Computed values

| Compound | System | Functional | Remark | Recoil energy threshold [eV] | Ratio of the recoil energy threshold to the removal energy with atoms held fixed |
|---|---|---|---|---|---|
| (101)-oriented α-cristobalite SiO2 with surface fluorine at an areal density of 4.9 × 10¹⁴ cm⁻² | recoil ejection of F from the surface, 50° off-normal (outward) kick at a random open azimuth on the outermost F atom, surface bond count 1 (F-Si), 1.63 nm² surface cell at 0 K | r²SCAN molecular dynamics | not checked against measurements; a weaker kick sends it skimming sideways, and might free it in the end | 8.66 | 1.23 |
| chlorine-terminated silicon (111) surface with one Cl on each topmost atom | recoil ejection of Si from the surface, kick along the outward normal to Si, 4 Si-Si bonds to the surface, 2.83 Å below the highest atom, 1.15 nm² cell at 0 K | r²SCAN molecular dynamics | this method missed its lab check on differences between elements' cohesive energies; it passes close to another atom | 13.6 | 1.52 |